| Formula | Space group | Case | Functional | Result |
|---|---|---|---|---|
| Ag4SnGe3P4H12I8Br4 | P1 | - | HSE06 | crystal density 3.68 g/cm3; energy relative to competing phases -1 meV atom⁻¹ |
| tetragonal Cs<sub>2</sub>Yb<sub>6</sub>Au<sub>2</sub>SnSb<sub>3</sub> | #99 | - | r2SCAN+rVV10 | Wulff-averaged surface energy 0.38 J/m^2; largest {hkl} Wulff area fraction 63 %; ECS flatness 3.88; Wulff shape elongation 1; sphericity of the equilibrium crystal shape 0.69; formation energy at a particle size of 5 nm -0.820 eV/atom |
| cubic Nb<sub>7</sub>MoCo<sub>8</sub>Sn<sub>8</sub> (111) | #216 | NM calculation | r2SCAN | surface energy γ 2.0 J/m^2 |
| Li2PrAlO4 | I-42m | - | LDA | enthalpy of formation -3.0 eV/atom |
| hexagonal CaRh<sub>3</sub>Zn<sub>2</sub> | #191 | - | PBEsol | enthalpy of formation -0.3 eV/atom |
| monoclinic KC<sub>4</sub>Bi<sub>2</sub>Se | #10 | - | r2SCAN+rVV10 | Wulff-averaged surface energy 0.43 J/m^2; largest {hkl} Wulff area fraction 78 %; ECS flatness 6.63; Wulff shape elongation 1.02; sphericity of the equilibrium crystal shape 0.54; formation energy at a particle size of 5 nm -0.154 eV/atom |
| A15 Mo<sub>3</sub>Ga | - | - | r2SCAN | total magnetic moment per atom 0.0 μ_B/atom |
| tetragonal Ru<sub>2</sub>TiGe | #123 | - | HSE06 | crystal density 9.83 g/cm3; energy relative to competing phases 109 meV atom⁻¹ |
| monoclinic MgZnAl<sub>2</sub>GeTe<sub>3</sub> | #4 | carriers: holes | HSE06 | m<sub>h</sub>* in the lightest direction (HSE06) 0.20 m₀; HSE06 hole effective mass along the heaviest direction 3.43 m₀; assured hole DOS mass m<sub>dh</sub> calculated with the HSE06 hybrid functional 0.61 m₀; hole Fermi surface complexity factor (HSE06) 1.6; assured valence-band Fermi surface complexity factor N<sub>v</sub>*K* from HSE06 1.6; minimum vertical separation between the two highest valence bands near the VBM (HSE06) 0.11 eV |
| tetragonal Hf<sub>2</sub>TaSi<sub>2</sub> (111) | #127 | - | r2SCAN | surface energy γ 2.5 J/m^2 |
| tetragonal TiRh<sub>4</sub>SnBi<sub>2</sub> | #139 | - | r2SCAN | theoretical E<sub>gap</sub> 0.0 eV |
| tetragonal NaHf<sub>2</sub>Nb<sub>2</sub>Ge<sub>2</sub>O | #129 | - | PBEsol | theoretical E<sub>gap</sub> 0.0 eV |
| Sc2Al2Te5 | P63/mmc | - | r2SCAN+D4 | shear elastic modulus 16 GPa; Young modulus 40 GPa |
| tetragonal Na<sub>2</sub>(BH<sub>4</sub>)Cl | #125 | - | r2SCAN+rVV10 | volume per atom 12 Å^3/atom |
| Os2B3 | P-6m2 | interstitial H | r2SCAN | binding energy E<sub>b</sub> of one inserted H atom -1.51 eV; V(host + one H atom) − V(host) 3.4 Å3; change in total cell magnetisation on addition of one hydrogen atom 0.00 μB |
| orthorhombic GeSi<sub>15</sub>C<sub>16</sub> | #25 | - | r2SCAN+rVV10 | volume per atom 10 Å^3/atom |
| monoclinic ZnGeO<sub>3</sub> | #12 | - | r2SCAN | crystal density 5.94 g/cm3; cohesive energy per atom 4.52 eV/atom |
| monoclinic Al<sub>2</sub>(CN<sub>2</sub>)<sub>3</sub> | #12 | - | r2SCAN | crystal density 2.49 g/cm3; energy relative to competing phases 96 meV atom⁻¹; cohesive energy per atom 5.84 eV/atom |
| Fe2Co2GaBi | P-6 | - | r2SCAN | Wulff-averaged surface energy 1.10 J/m^2; largest {hkl} Wulff area fraction 49 %; ECS flatness 1; Wulff shape elongation 1.49; sphericity of the equilibrium crystal shape 0.93; formation energy at a particle size of 5 nm 0.222 eV/atom |
| monoclinic VWAs<sub>4</sub> | #12 | - | OFR2 | volume per atom 16 Å^3/atom |
| tetragonal Ba<sub>3</sub>Hf<sub>2</sub>O<sub>7</sub> | #139 | - | DD-RSH-CAM with spin-orbit coupling | theoretical E<sub>gap</sub> 6.4 eV |
| hexagonal Ti<sub>6</sub>CoSi<sub>2</sub> | #189 | face: (0 0 1) | r2SCAN+rVV10 | proportion of the equilibrium crystal habit covered by {0001} faces 5 % |
| KAl7Si2F30 | C2/c | - | r2SCAN | volume per atom 11 Å^3/atom |
| rhombohedral Pb<sub>3</sub>Ti<sub>4</sub>O<sub>12</sub> | #148 | - | PBEsol | enthalpy of formation -2.4 eV/atom |